Computed values

rhombohedral Ca3Cu2Al7 [R-3m, #166] by r2SCAN -> rigidity modulus 52.7 GPa, elastic modulus (E) 127 GPa, Poisson's ratio ν 0.21, ρ 3.17 g/cm³, bulk modulus 71.7 GPa, universal anisotropy factor AU 0.05
orthorhombic SrSn4Se5 [Immm, #71] by HSE06 -> computed direct gap Eg^dir 0.52 eV, bandgap calculated with spin–orbit coupling (SOC) 0.38 eV, computed direct band gap with SOC 0.40 eV